DFT results

[r²SCAN] In2H2O2SeS in Pm, #6: static permittivity = 9.3
[r2SCAN+SOC] Ti3Zn2Ga in P4/mmm, +1.5% biaxial strain in the (001) plane: calculated band gap = 0.00 eV